Computed values

Within revTPSS, the Va_{O} (q = 0) defect in cadmium(II) oxide [Pm3̄n] (supercell of 24 atoms) is found to have a calculated widest gap near the Fermi level of 1.240 eV and a calculated gap between filled and empty levels of 1.240 eV. When undoped CdO (Fm-3m) is measured, the optical gap is 2.2 eV.
A neutral P-on-Al antisite (site 3 of 3) in Al3B5N5P3 [P1] (32-atom cell) was studied in TASK, where its calculated widest gap near the Fermi level equals 1.397 eV and its calculated gap between filled and empty levels equals 1.397 eV.